| Compound | Symmetry | System | Functional | Remark | Result |
|---|---|---|---|---|---|
| In4PtSr | Cmcm, no. 63 | structure optimized with r2SCAN, axes chosen so that b > c > a | r2SCAN + spin-orbit coupling | - | ballistic conductance per area (across the (001) plane) 0.363 ×10¹⁵ S/m²; ballistic conductance per area (across the (100) plane) 0.471 ×10¹⁵ S/m²; ballistic conductance per area (across the (010) plane) 0.312 ×10¹⁵ S/m²; ballistic conductance per area (across the (110) plane) 0.461 ×10¹⁵ S/m²; ballistic conductance per area (across the (101) plane) 0.446 ×10¹⁵ S/m²; ballistic conductance per area (across the (011) plane) 0.371 ×10¹⁵ S/m² |
| amorphous Ta2O5 with 4.7 OH/nm² | - | reaction [C2H3O2]H* + Hf(NMe2)4 → [C2H3O2]Hf(NMe2)3* + HNMe2 (Hf(NMe2)4 = tetrakis(dimethylamido)hafnium) at a full inhibitor layer of acetic acid (bound by AcOH + OH* → C2H3O2* + H2O; 3.9 per nm²), less one molecule per cell,, cell footprint 1.27 nm² | r2SCAN+rVV10 | one patch of a glass that a learned potential made; the slab has a lower form | Bader charge of the reacting H atom at the transition state 0.65 e; Bader charge of the reacting O atom at the transition state -1.21 e; Bader charge of the reacting Hf atom at the transition state 2.47 e; Bader charge of the reacting N atom at the transition state -1.25 e |
| AlAs | F-43m | intrinsic stacking fault on (111), under 2% compressive biaxial strain in the plane | PBEsol on r2SCAN geometries | - | step in an electron's potential energy across the fault (going towards the cation face) 0.033 eV |
| gas-phase oxidative-addition TS for RhCl(PF3) + HCl → RhHCl2(PF3) | - | S = 1 pathway | ωB97X-D3(BJ) | - | magnitude of the imaginary frequency 696 cm-1; total Hirshfeld charge on the first reactant's atoms 0.13 e; net spin population on the first reactant's atoms 1.86 |
| hydroxylated monoclinic ZrO2(-111), with 4.5 bridging OH per nm² | - | O atom (in HO2; bonded to H and O, and to Zr of the surface; donating an H bond to O) of reacted H2O2 (split into HO2 (on Zr) and H (on O)), coverage 0.75 per nm² | PBEsol ΔSCF on r2SCAN+rVV10 geometries | not checked against measurements; other products may be lower; less sure, as electrons probably drifted into a level that the hole pulls down | core-level O 1s binding-energy shift (relative to O bonded to H and O in gaseous H2O2) -2.95 eV |
| gas-phase dissociation W(OMe)3 → W(OMe)2 + OCH3 | - | - | r2SCAN-D4//ωB97X-D3(BJ) | not checked against measurements; a ground state's spin is unsure | bond dissociation energy at 0 K 3.82 eV |
| amorphous 5:1:6 indium-gallium-zinc oxide | - | O atom (bonded to 1 In and 3 Zn at 1.88 to 2.32 Å), pristine, quenched model 1 | HSE06 on r2SCAN geometries | such values missed their lab check; a learned potential made the glass | quadrupole coupling C_Q of ¹⁷O 3.66 MHz |
| gaseous InMe2Cl | - | name: chlorodimethylindium | ωB97M-V//ωB97X-D3(BJ) | not checked against measurements | vertical ionization energy 9.80 eV; adiabatic ionization energy 8.96 eV; adiabatic electron affinity 0.82 eV; anion vertical detachment energy 1.74 eV |
| gas-phase reaction GeH3(iBu) → GeH3 + iBu | - | - | a collision-limit estimate on ωB97M(2)//PBE0-D3(BJ) | not checked against measurements | log10 of an upper bound on the high-pressure rate constant in s⁻¹ (200 °C) -16.5; log10 of an upper bound on the high-pressure rate constant in s⁻¹ (300 °C) -10.3; log10 of an upper bound on the high-pressure rate constant in s⁻¹ (400 °C) -6.0 |
| gaseous ZrCl4(NH3)⁺ | - | doublet, cation of: amminetetrachlorozirconium | ωB97X-D3(BJ) | - | largest Cl-Zr-N angle 145 degrees |
| the gas-phase ion-pair formation e⁻ + AlF2Cl → AlF2⁺ + Cl⁻ + e⁻ | - | - | r2SCAN-D4//ωB97X-D3(BJ) | not checked against measurements | thermochemical threshold energy at 0 K 10.13 eV |
| amorphous InGaZnO4 of low density (5.53 g/cm³) | - | Ga atom (bonded to 4 O; 3.94 Å from the defect) at an O vacancy holding one H (charge +1; as H on metal; the missing O was bonded to 1 Ga and 3 Zn; nearest metals Ga at 1.9 Å, Zn at 2.1 Å, Zn at 2.7 Å, Zn at 3.3 Å and Zn at 3.4 Å) | r²SCAN | such values missed their lab check; a learned potential made the glass | quadrupole coupling C_Q of ⁷¹Ga 17.5 MHz; field-gradient asymmetry η 0.61 |
| Cu at the Ru(0001)/TiN(111) coincidence interface with N-terminated TiN | - | solute on an Ru site 0.8 Å from the interface, one per 1.01 nm², 16:13 cell match, 13.9° rotation, TiN strain 0.3% and 0.3% | r²SCAN | not checked against measurements; an idealized interface, with no sites tried inside the TiN | segregation energy from a substitutional site in bulk Ru (negative if bound) -0.79 eV |
| O atom adsorbed on the Mo(111) surface | - | - | rev-vdW-DF2 | this method missed its lab check | formation energy (against H2O(g) and H2(g)) -1.33 eV |
| zinc(II) oxide | - | copper–vacancy complex (Cu_Zn–V_Zn), charge -2, spin 1/2, about Cs symmetry, nucleus: O with 1 Cu at 1.82 Å and 2 Zn at 1.88 Å, 1.82 Å from the atom with the most spin | DD-PBE0 on HSE06 geometries | - | isotropic ¹⁷O hyperfine coupling a -23.0 MHz; axial ¹⁷O hyperfine coupling b (A∥ = a + 2b) -20.2 MHz; quadrupole coupling eQVzz/h of ¹⁷O 4.21 MHz; net spin on the atom (in its Voronoi cell) 0.118 electrons |
| β-silicon nitride | - | indium dopant on a silicon site (In_Si) | DD-RSH-CAM | a lower state may be missing; the carriers may be the host's own; a charge may not be stable; this method missed its lab check | transition level above valence band (-1/-3) 6.31 eV; transition level below conduction band (-1/-3) 0.57 eV |